{"compound": "wurtzite AlN", "space_group": "P63mc", "system": "Zr substituting for Al, charge 0, spin 1/2, about Cs symmetry, nucleus: Al with 4 N at 1.87 to 1.91 Å, 3.3 Å from the atom with the most spin", "method": "r2SCAN on HSE06 geometries", "remark": "the isotropic part lacks core polarization", "isotropic component of the aluminum-27 hyperfine interaction [MHz]": 19.5, "²⁷Al anisotropic hyperfine constant b (A∥ = a + 2b) [MHz]": 1.57}
{"compound": "θ-Al2O3", "system": "Hf-vacancy pair (Hf_{Al}–V_{Al}), charge 0, spin 1, on the Al site with 4 O at a mean 1.77 Å and the Al site with 4 O at a mean 1.77 Å, about Cs symmetry, nucleus: Al with 4 O at 1.75 to 1.79 Å, 3.19 Å from the atom with the most spin, mean of 2 alike", "method": "PBEsol on HSE06 geometries", "remark": "the ground state is unsure; the isotropic part lacks core polarization", "isotropic component of the aluminum-27 hyperfine interaction [MHz]": -2.27, "²⁷Al anisotropic hyperfine constant b (A∥ = a + 2b) [MHz]": 0.27}